Within TPSS, Al8PAs3Sb4 (R3m, rhombohedral) (remark: doubtful: it includes the strain energy of another functional's geometry) is found to have a formation energy per atom of -0.28 eV/atom.
Within rVV10, Nb2FeTeS5 (Cm, monoclinic) is found to have a formation energy per atom of -0.80 eV/atom.
Within LDA, CdCs2GeO4 (I-4, tetragonal) (remark: doubtful: it includes the strain energy of another functional's geometry) is found to have a formation energy per atom of -1.84 eV/atom.
Within r²SCAN, rubidium triiodide (Pnma, orthorhombic) is found to have a formation energy per atom of -1.09 eV/atom. In the lab, it shows a formation enthalpy of -345 kJ/mol (orthorhombic).
Au3Pd3Sc (R-3, rhombohedral) was studied in GGA-PBEsol, where its formation energy per atom equals -0.48 eV/atom.
Within PET-OMAD-S (machine-learned potential), ScPt2Si (Cmcm) is found to have a formation energy per atom of -1.19 eV/atom.
Within SevenNet-0 (machine-learned potential), YHfN2 (R-3m) is found to have a formation energy per atom of -1.78 eV/atom.
Within optB88-vdW, In3NiLa3Ge2 (P-62m, hexagonal) (remark: doubtful: it includes the strain energy of another functional's geometry) is found to have a formation energy per atom of -0.62 eV/atom.
Within r2SCAN+rVV10, Co2CuAs2O8 (P-1, triclinic) is found to have a formation energy per atom of -1.27 eV/atom.
RhSc2GeSi (C2/m, monoclinic) was studied in r²SCAN, where its formation energy per atom equals -1.07 eV/atom.
Within r²SCAN, Sn3Y6N2 (I4/mmm, tetragonal) is found to have a formation energy per atom of -1.27 eV/atom.
FePt4Ni3 (I4/mmm) was studied in HSE (remark: doubtful: it includes the strain energy of another functional's geometry), where its formation energy per atom equals -0.43 eV/atom.